Calculated properties

Calculations on CoNi<sub>2</sub>Pd<sub>2</sub> (space group R3m) with DFT-PBEsol yield a magnetic moment per atom of 0.76 μ_B/atom. Calculations on LuYSc<sub>2</sub>O<sub>6</sub> (space group Imm2) with MACE-MPA-0 (machine-learned potential) yield a formation energy from the elements of -3.64 eV/atom. With MACE-MPA-0 (machine-learned potential), we obtain for InBAlN<sub>3</sub> (space group P2<sub>1</sub>) (under uniaxial strain of -1.2% in the [010] direction) an atomic volume of 10.1 Å³/atom. Calculations on In3PAs2 (space group I-4m2) with GFN1-xTB (tight binding) yield a K<sub>0</sub> of 57 GPa. Calculations on ordered In<sub>0.5</sub>Ga<sub>0.5</sub>Se (space group P3m1) (under biaxial strain of +1.5% in the (0001) plane) with optB88-vdW yield a theoretical minimum direct band gap of 0.253 eV. Calculations on YCo<sub>9</sub>Al<sub>2</sub> (space group I4<sub>1</sub>/amd) with DFT-PBE yield a formation energy from the elements of -0.19 eV/atom. With PW91, we obtain for AgCuIn (space group Imma) an atomic volume of 17.9 Å³/atom. Calculations on Ti<sub>3</sub>Fe<sub>3</sub>Sn<sub>2</sub> (space group P-6m2) (in the unit cell of Mn<sub>3</sub>Fe<sub>3</sub>Sn<sub>2</sub>) with DFT-PBEsol yield a theoretical bandgap of 0.00 eV.